Computed values

Task: estimate the r²SCAN+rVV10 shifted to the HSE06 gap result for SrSn2Te3 (space group Immm).
Answer: computed absorption onset energy minus bandgap 0.10 eV, E_onset (direct absorption, α = 10/μm) 1.32 eV, direct absorption coefficient at 589 nm 61 per μm and ideal solar cell efficiency for a 0.5 μm thick absorber with direct absorption only 27.9 %

Q: What does r²SCAN shifted to the HSE06 gap+SOC give for Bi2O2S (space group I4/mmm)?
A: The computed absorption onset energy minus bandgap is 0.75 eV, the E_onset (direct absorption, α = 10/μm) is 2.26 eV, the direct absorption coefficient at 589 nm is 2.5 per μm and the ideal solar cell efficiency for a 0.5 μm thick absorber with direct absorption only is 12.5 %.

Task: estimate the r²SCAN+rVV10 shifted to the HSE06 gap result for K2PdBr2Cl2 (space group Cmmm).
Answer: computed absorption onset energy minus bandgap 1.07 eV, E_onset (direct absorption, α = 10/μm) 4.19 eV, direct absorption coefficient at 589 nm 0.00 per μm and ideal solar cell efficiency for a 0.5 μm thick absorber with direct absorption only 1.2 %

Q: What does r²SCAN shifted to the HSE06 gap give for NaPd(SO4)2 (space group C2/m)?
A: The computed absorption onset energy minus bandgap is 0.51 eV, the E_onset (direct absorption, α = 10/μm) is 2.78 eV, the direct absorption coefficient at 589 nm is 0.086 per μm and the ideal solar cell efficiency for a 0.5 μm thick absorber with direct absorption only is 9.9 %.

Q: What does r²SCAN shifted to the HSE06 gap give for K2Y4Cu4S9 (space group C2/m)?
A: The computed absorption onset energy minus bandgap is 1.09 eV, the E_onset (direct absorption, α = 10/μm) is 3.41 eV, the direct absorption coefficient at 589 nm is 0.10 per μm and the ideal solar cell efficiency for a 0.5 μm thick absorber with direct absorption only is 8.5 %.

Q: What does r²SCAN+rVV10 shifted to the HSE06 gap give for K2ZnSiTe4 (space group I-42m)?
A: The computed absorption onset energy minus bandgap is 0.78 eV, the E_onset (direct absorption, α = 10/μm) is 2.78 eV, the direct absorption coefficient at 589 nm is 0.039 per μm and the ideal solar cell efficiency for a 0.5 μm thick absorber with direct absorption only is 10.4 %.

Task: estimate the r²SCAN shifted to the HSE06 gap result for Tl2Ni3PtSe6 (space group P-3m1).
Answer: computed absorption onset energy minus bandgap 0.53 eV, E_onset (direct absorption, α = 10/μm) 1.58 eV, direct absorption coefficient at 589 nm 37 per μm and ideal solar cell efficiency for a 0.5 μm thick absorber with direct absorption only 18.5 %

Q: What does r²SCAN shifted to the HSE06 gap give for MnSc3Se6 (space group R-3)?
A: The computed absorption onset energy minus bandgap is 0.04 eV, the E_onset (direct absorption, α = 10/μm) is 0.77 eV, the direct absorption coefficient at 589 nm is 11 per μm and the ideal solar cell efficiency for a 0.5 μm thick absorber with direct absorption only is 14.3 %.